{"compound": "Pt2PaAcGe2", "space_group": "P-3m1, No. 164", "method": "HSE06", "calculated band gap in the presence of spin-orbit coupling [eV]": 0.00}
{"compound": "Pt2SrSb2", "space_group": "P2_1/m, No. 11", "method": "HSE06", "calculated band gap in the presence of spin-orbit coupling [eV]": 0.00, "lab value": "Pt2SrSb2 (phase not stated): band gap 0 eV (a metal, no gap)"}
{"compound": "MoTa4Hf", "space_group": "C2/m, No. 12", "method": "r2SCAN", "calculated band gap in the presence of spin-orbit coupling [eV]": 0.00}
{"compound": "ScHfCo2", "space_group": "P4/mmm", "method": "r2SCAN", "calculated band gap in the presence of spin-orbit coupling [eV]": 0.00}
{"compound": "SnAgY", "space_group": "P-62m, No. 189", "method": "HSE06", "calculated band gap in the presence of spin-orbit coupling [eV]": 0.00}
{"compound": "Co8Hf3Mg", "space_group": "P3m1, No. 156", "method": "r2SCAN", "calculated band gap in the presence of spin-orbit coupling [eV]": 0.00}
{"compound": "Ca2Cu3AuGa4", "space_group": "P-4m2", "method": "r2SCAN", "calculated band gap in the presence of spin-orbit coupling [eV]": 0.00}
{"compound": "Zn2Au2Sr3P4", "space_group": "P-3m1, No. 164", "method": "HSE06", "calculated band gap in the presence of spin-orbit coupling [eV]": 0.00}
{"compound": "BiNi2La5", "space_group": "I4/mcm, No. 140", "method": "r2SCAN", "calculated band gap in the presence of spin-orbit coupling [eV]": 0.00}
{"compound": "GaLa3Te2", "space_group": "Fddd, No. 70", "method": "HSE06", "calculated band gap in the presence of spin-orbit coupling [eV]": 0.00}
{"compound": "BiY5Sb4", "space_group": "Immm, No. 71", "method": "HSE06", "calculated band gap in the presence of spin-orbit coupling [eV]": 0.00}
{"compound": "Sr6CaSn3N2", "space_group": "Cmmm", "method": "HSE06", "calculated band gap in the presence of spin-orbit coupling [eV]": 0.00}
{"compound": "ordered NaIn0.75Ga0.25S2", "space_group": "R-3m, No. 166", "method": "HSE06", "calculated band gap in the presence of spin-orbit coupling [eV]": 2.37}
{"compound": "PtY8Ge3Te4", "space_group": "R-3m, No. 166", "method": "r2SCAN+rVV10", "calculated band gap in the presence of spin-orbit coupling [eV]": 0.00}
{"compound": "FeTl3O6", "space_group": "Cmc2_1, No. 36", "method": "r2SCAN", "calculated band gap in the presence of spin-orbit coupling [eV]": 0.00}
{"compound": "Ta2FeSrN4", "space_group": "Cmcm, No. 63", "method": "r2SCAN", "calculated band gap in the presence of spin-orbit coupling [eV]": 0.00}
{"compound": "PbHgP14", "space_group": "Pnma, No. 62", "method": "HSE06", "calculated band gap in the presence of spin-orbit coupling [eV]": 1.99}
{"compound": "Ga4Zn3PtCa2", "space_group": "P-4m2, No. 115", "method": "r2SCAN", "calculated band gap in the presence of spin-orbit coupling [eV]": 0.00}
{"compound": "AuCu3Pt2", "space_group": "P4/mmm, No. 123", "method": "r2SCAN", "calculated band gap in the presence of spin-orbit coupling [eV]": 0.00}
{"compound": "SnY12Si4S28", "space_group": "P1, No. 1", "method": "HSE06", "calculated band gap in the presence of spin-orbit coupling [eV]": 2.56}
{"compound": "Pt3IrMg4", "space_group": "P4/mmm, No. 123", "method": "r2SCAN", "calculated band gap in the presence of spin-orbit coupling [eV]": 0.00}
{"compound": "Re2Sr3O9", "space_group": "R-3m, No. 166", "method": "r2SCAN", "calculated band gap in the presence of spin-orbit coupling [eV]": 0.00}
{"compound": "Cu2AcLiSb2", "space_group": "P-3m1, No. 164", "method": "r2SCAN", "calculated band gap in the presence of spin-orbit coupling [eV]": 0.00}
{"compound": "CaRhSn5", "space_group": "P4/mmm", "method": "r2SCAN", "calculated band gap in the presence of spin-orbit coupling [eV]": 0.00}
{"compound": "Zn2PtCa", "space_group": "Pnma, No. 62", "method": "r2SCAN", "calculated band gap in the presence of spin-orbit coupling [eV]": 0.00}
{"compound": "Sn2NiZr6H10", "space_group": "P-62c, No. 190", "method": "r2SCAN", "calculated band gap in the presence of spin-orbit coupling [eV]": 0.00}
{"compound": "ZrSrSb2", "space_group": "R3m, No. 160", "method": "HSE06", "calculated band gap in the presence of spin-orbit coupling [eV]": 0.00}
{"compound": "Ta5TiC6", "space_group": "C2/m, No. 12", "method": "r2SCAN", "calculated band gap in the presence of spin-orbit coupling [eV]": 0.00}
{"compound": "InPt5As", "space_group": "P4/mmm, No. 123", "method": "HSE06", "calculated band gap in the presence of spin-orbit coupling [eV]": 0.00}
{"compound": "WVCe2N6", "space_group": "P2_1/c, No. 14", "method": "r2SCAN", "calculated band gap in the presence of spin-orbit coupling [eV]": 0.00}
{"compound": "AsTeSe3", "space_group": "P2_1/m, No. 11", "method": "HSE06", "calculated band gap in the presence of spin-orbit coupling [eV]": 0.00}
{"compound": "BaBi4Cu3O12", "space_group": "Im-3", "method": "r2SCAN", "calculated band gap in the presence of spin-orbit coupling [eV]": 0.00}